Calculated properties

Within G0W0@ωB97X-D3(BJ)//ωB97X-D3(BJ), gaseous AlCl2(OCH2CF3) (name: dichloro(2,2,2-trifluoroethoxo)aluminium) (remark: not checked against measurements) is found to have a negative of the energy of occupied level 20 relative to vacuum, counted from the highest, degenerate levels grouped of 25.8 eV, a negative of the energy of occupied level 21 relative to vacuum, counted from the highest, degenerate levels grouped of 32.0 eV and a negative of the energy of occupied level 22 relative to vacuum, counted from the highest, degenerate levels grouped of 39.7 eV.
Within G0W0@ωB97X-D3(BJ)//ωB97X-D3(BJ), gaseous ZnMe(hmds) (name: (bis(trimethylsilyl)amido)(methyl)zinc) (remark: not checked against measurements) is found to have a negative of the energy of occupied level 20 relative to vacuum, counted from the highest, degenerate levels grouped of 21.9 eV, a negative of the energy of occupied level 21 relative to vacuum, counted from the highest, degenerate levels grouped of 22.4 eV, a negative of the energy of occupied level 22 relative to vacuum, counted from the highest, degenerate levels grouped of 22.8 eV and a negative of the energy of occupied level 23 relative to vacuum, counted from the highest, degenerate levels grouped of 24.5 eV.
gaseous AlCl2(NEt2) (name: dichloro(diethylamido)aluminium) was studied in G0W0@ωB97X-D3(BJ)//ωB97X-D3(BJ) (remark: not checked against measurements), where its negative of the energy of occupied level 20 relative to vacuum, counted from the highest, degenerate levels grouped equals 24.5 eV, its negative of the energy of occupied level 21 relative to vacuum, counted from the highest, degenerate levels grouped equals 25.0 eV and its negative of the energy of occupied level 22 relative to vacuum, counted from the highest, degenerate levels grouped equals 27.8 eV.
gaseous BCl2(iPr-amd) (name: dichloro(N,N'-diisopropylacetamidinato)borane) was studied in G0W0@ωB97X-D3(BJ)//ωB97X-D3(BJ) (remark: not checked against measurements), where its negative of the energy of occupied level 20 relative to vacuum, counted from the highest, degenerate levels grouped equals 20.9 eV, its negative of the energy of occupied level 21 relative to vacuum, counted from the highest, degenerate levels grouped equals 22.5 eV, its negative of the energy of occupied level 22 relative to vacuum, counted from the highest, degenerate levels grouped equals 23.8 eV, its negative of the energy of occupied level 23 relative to vacuum, counted from the highest, degenerate levels grouped equals 24.0 eV, its negative of the energy of occupied level 24 relative to vacuum, counted from the highest, degenerate levels grouped equals 24.5 eV and its negative of the energy of occupied level 25 relative to vacuum, counted from the highest, degenerate levels grouped equals 24.7 eV.
gaseous ZnCl(iPr-amd) (name: chloro(N,N'-diisopropylacetamidinato)zinc) was studied in G0W0@ωB97X-D3(BJ)//ωB97X-D3(BJ) (remark: not checked against measurements), where its negative of the energy of occupied level 20 relative to vacuum, counted from the highest, degenerate levels grouped equals 16.8 eV, its negative of the energy of occupied level 21 relative to vacuum, counted from the highest, degenerate levels grouped equals 17.0 eV, its negative of the energy of occupied level 22 relative to vacuum, counted from the highest, degenerate levels grouped equals 17.2 eV, its negative of the energy of occupied level 23 relative to vacuum, counted from the highest, degenerate levels grouped equals 17.7 eV, its negative of the energy of occupied level 24 relative to vacuum, counted from the highest, degenerate levels grouped equals 19.1 eV and its negative of the energy of occupied level 25 relative to vacuum, counted from the highest, degenerate levels grouped equals 20.4 eV.